First-principles data

We ran r2SCAN on Al₂Si₂O₇ (C2/c, monoclinic) (at 300 K) and found that its phonon frequency at 50% of cumulative κ_lat (grain size 100 nm) is 136 cm-1 and its phonon frequency at 90% of cumulative κ_lat (grain size 100 nm) is 378 cm-1.
When Mn2FeSbO6 (P21/c) (at 300 K) is calculated with r2SCAN+U, the phonon frequency at 50% of cumulative κ_lat (grain size 100 nm) is 85 cm-1 and the phonon frequency at 90% of cumulative κ_lat (grain size 100 nm) is 279 cm-1.
We ran r2SCAN+rVV10 on CuZnMnSnSe₄ (I4̄, tetragonal) (at 300 K) and found that its phonon frequency at 50% of cumulative κ_lat (grain size 100 nm) is 49 cm-1 and its phonon frequency at 90% of cumulative κ_lat (grain size 100 nm) is 119 cm-1.
When Cs₂KAs (P6₃/mmc, hexagonal) (at 300 K) is calculated with r2SCAN+rVV10, the phonon frequency at 50% of cumulative κ_lat (grain size 100 nm) is 29 cm-1 and the phonon frequency at 90% of cumulative κ_lat (grain size 100 nm) is 92 cm-1.
We ran r2SCAN on Ba₂Ca(BO₃)₂ (R3̄m, rhombohedral) (at 300 K) and found that its phonon frequency at 50% of cumulative κ_lat (grain size 100 nm) is 107 cm-1 and its phonon frequency at 90% of cumulative κ_lat (grain size 100 nm) is 282 cm-1.
We ran r2SCAN on CuInS₂ (Pna2₁, orthorhombic) (at 300 K) and found that its phonon frequency at 50% of cumulative κ_lat (grain size 100 nm) is 49 cm-1 and its phonon frequency at 90% of cumulative κ_lat (grain size 100 nm) is 97 cm-1.
We ran r2SCAN+U on InCrTeO₆ (P3̄1c, trigonal) (at 600 K) and found that its phonon frequency at 50% of cumulative κ_lat (grain size 100 nm) is 97 cm-1 and its phonon frequency at 90% of cumulative κ_lat (grain size 100 nm) is 255 cm-1.
We ran r2SCAN+rVV10 on RbLiLa₂Se₄ (Cmcm, orthorhombic) (at 300 K) and found that its phonon frequency at 50% of cumulative κ_lat (grain size 100 nm) is 49 cm-1 and its phonon frequency at 90% of cumulative κ_lat (grain size 100 nm) is 118 cm-1.